{"formula": "second transition state in the aqueous cleavage of the Si-H bond of Si(SiH3)F2-H (a cluster model of silicon) by F⁻", "case": "3 further explicit waters, etchant at 1 mol/L, associative path; at this point: Si-H breaks and 3 H transfers", "xc": "ωB97M-V/SMD//B3LYP-D4", "Wiberg index of the scissile Si–H bond to the leaving group": 0.48, "intrinsic atomic orbital partial charge on the central silicon atom [e]": 1.52, "IAO charge on the leaving H [e]": -0.32}